V₄Nb₅O₁₂ (Pmn2₁) by r2SCAN+U => ΔHf -2.49 eV/atom